DFT results

When KLiTa2O6 (space group R32) is calculated with PBEsol, the computed smallest direct gap is 2.614 eV.
When In4Se3S (space group R3m) (at 4 GPa) is calculated with HSE06, the computed smallest direct gap is 1.066 eV.